Simulation summary

| compound | case | method | remark | transition level above valence band of SnO (+2/+1) [eV] | transition level above valence band of SnO (+1/0) [eV] |
|---|---|---|---|---|---|
| O vacancy in the interfacial region between an amorphous Al2O3 film and the SnO(001) substrate | in the SnO, 2.7 Å away from interface 1 | TASK | one site in one model; one charge is only metastable; includes a wider rearrangement of the stack; an unsure charge correction; the same calculation in HSE06 missed its lab check | 0.79 | 2.41 |